DFT results

1. Ba2AmTiO6 (P4/mmm): HSE06 hybrid DFT HSE06 birefringence at 193 nm 0.312, index of refraction at λ = 193 nm (HSE06) 2.17
2. defect chalcopyrite Ga2CoS4: HSE06 hybrid DFT HSE06 birefringence at 193 nm 0.033, index of refraction at λ = 193 nm (HSE06) 2.78
3. Mn3Tl2F8 (C2/m, no. 12): HSE06 hybrid DFT HSE06 birefringence at 193 nm 0.182, index of refraction at λ = 193 nm (HSE06) 1.88
4. MgTeO4 (P2/c, no. 13): HSE06 hybrid DFT HSE06 birefringence at 193 nm 0.134, index of refraction at λ = 193 nm (HSE06) 1.94
5. Ti3MgLa2Sr2O12 (P1, no. 1): HSE06 hybrid DFT HSE06 birefringence at 193 nm 0.081, index of refraction at λ = 193 nm (HSE06) 2.19
6. SnCa3Se4 (P4/mmm, no. 123): HSE06 hybrid DFT HSE06 birefringence at 193 nm 0.519, index of refraction at λ = 193 nm (HSE06) 1.93
7. AlGeO3 (P-31m, no. 162): HSE06 hybrid DFT HSE06 birefringence at 193 nm 0.278, index of refraction at λ = 193 nm (HSE06) 2.23
8. Ti2GeO6 (P-31m): HSE06 hybrid DFT HSE06 birefringence at 193 nm 0.131, index of refraction at λ = 193 nm (HSE06) 2.02
9. KMnF4 (P4/mmm): HSE06 hybrid DFT HSE06 birefringence at 193 nm 0.388, index of refraction at λ = 193 nm (HSE06) 1.65
10. delafossite CuScO2 (R-3m): HSE06 hybrid DFT HSE06 birefringence at 193 nm 0.255, index of refraction at λ = 193 nm (HSE06) 1.78
11. MnRb3F7 (P4/mbm, no. 127): HSE06 hybrid DFT HSE06 birefringence at 193 nm 0.038, index of refraction at λ = 193 nm (HSE06) 1.95
12. V2CuO6 (P-1, no. 2): HSE06 hybrid DFT HSE06 birefringence at 193 nm 0.460, index of refraction at λ = 193 nm (HSE06) 2.43
13. Mn2CoO4 (I4_1/amd, no. 141): HSE06 hybrid DFT HSE06 birefringence at 193 nm 0.152, index of refraction at λ = 193 nm (HSE06) 2.31
14. MnCs3F7 (P4/mbm, no. 127): HSE06 hybrid DFT HSE06 birefringence at 193 nm 0.031, index of refraction at λ = 193 nm (HSE06) 2.00
15. MnTi2S6 (P-3m1): HSE06 hybrid DFT HSE06 birefringence at 193 nm 0.336, index of refraction at λ = 193 nm (HSE06) 1.54
16. MnCaPF (P4/nmm, no. 129): HSE06 hybrid DFT HSE06 birefringence at 193 nm 0.926, index of refraction at λ = 193 nm (HSE06) 1.96
17. MnNaRb2F6 (I4/mmm, no. 139): HSE06 hybrid DFT HSE06 birefringence at 193 nm 0.101, index of refraction at λ = 193 nm (HSE06) 1.60